Computed values

We ran PET-OMat-S (machine-learned potential) on Cs4RhCuC4 (P-3m1) (under biaxial strain of +1.5% in the (11-20) plane) and found that its energy relative to the unstrained cell is 4.214 meV/atom and its mean in-plane stress, positive in tension is 1.490 GPa.
When BaCdBiF (P4/nmm) (uniaxial [001] strain of +1%) is calculated with DFT (PBE), the energy relative to the unstrained cell is 0.235 meV/atom and the uniaxial stress, positive in tension is 0.257 GPa.
We ran DFT (PBE) on Al7PAs6 (R3m) (uniaxial [0001] strain of -1.2%) and found that its energy relative to the unstrained cell is 1.352 meV/atom and its uniaxial stress, positive in tension is -1.540 GPa.
When Ge3C (C2/m) (under biaxial strain of -1% in the (010) plane) is calculated with SevenNet-0 (machine-learned potential), the energy relative to the unstrained cell is 0.806 meV/atom and the mean in-plane stress, positive in tension is -0.765 GPa.